Computed values

crystal & symmetry & method & result \\
\hline
Ca₂Be₂AsP₃ & Pm & DFT-r2SCAN & volume per atom 17.6 Å³ per atom \\
ScPdBe & Pnma & DFT-r2SCAN & ΔH_f -0.62 eV per atom \\